Computed values

(10-10)-oriented VMoN2 surface (P63/mmc), slab thickness = 9.7 Å by DFT-LDA -> work function 5.12 eV
(11-20)-oriented AlB2-type chromium diboride surface, slab thickness = 7.4 Å by GGA-PBEsol -> work function 5.61 eV; vs experimental value: CrB2 (P6/mmm): work function = 3.36 eV
wolfram, (001) slab, ~8 Å thick, outermost W replaced by Mo by GGA-PBEsol -> work function 4.36 eV
(001)-oriented AuCuSn2 surface (Pnnm), slab thickness = 6.4 Å by DFT-LDA -> work function 4.58 eV